- PdNi3Si4 (Pm), -0.75% biaxial strain in the (001) plane: PBEsol cell volume per atom 12.4 Å^3/atom
- SnGeSi (Imm2, #44), -1.6% biaxial strain parallel to (100): CHGNet 0.3.0 (machine-learned potential) (remark: doubtful: it relaxed to a cell whose proportions differ from the given one's by over 8%) cell volume per atom 26.2 Å^3/atom
- iron digermanide (FeGe2) (Fmmm, #69): PBEsol cell volume per atom 13.7 Å^3/atom
- AgNaCl2 (R-3m, #166): PBEsol cell volume per atom 21.1 Å^3/atom
- NiAgCu4Al2 (R3m, #160), under uniaxial strain of +0.8% in the [11-20] direction: PBEsol cell volume per atom 12.5 Å^3/atom
- AlBN2 (P3m1, #156): PBE+D3 cell volume per atom 8.2 Å^3/atom
- ordered Hg0.2Cd0.8Te (I-4, #82): PBEsol cell volume per atom 34.0 Å^3/atom
- ordered PbHf0.5Ti0.5O3 (Pmm2, #25): PBE+U cell volume per atom 14.0 Å^3/atom